compound	symmetry	case	functional	effective mass of electrons [mₑ]
MgSn₅O₆	P4mm	+2.4% (001) biaxial strain, out-of-plane dimension fixed	revPBE+D3	0.37